Simulation summary

Task: estimate the transition-state theory on optB88-vdW//r2SCAN+rVV10 result for the reaction O-H* + AlMe2(OiPr) → O-AlMe(OiPr)* + CH4 (AlMe2(OiPr) = isopropoxodimethylaluminium) on TiN(111), with a full layer of O in the places of the next N, and H on one O in three (0.93 nm² cell, gas at 10 Pa) (remark: r2SCAN+rVV10 missed its lab check on sticking probabilities).
Answer: log10 of the reactive sticking probability at 250 °C 0.0

Task: estimate the transition-state theory on optB88-vdW//r2SCAN+rVV10 result for the reaction SiH3(NiPr2) → SiH2(NiPr2)* + H* (SiH3(NiPr2) = (diisopropylamino)silane) on Mo(110) (clean surface) (surface cell area 1.12 nm², p = 10 Pa) (remark: r2SCAN+rVV10 missed its lab check on sticking probabilities; an upper limit; no saddle was found).
Answer: log10 of the reactive sticking probability at 250 °C 0.0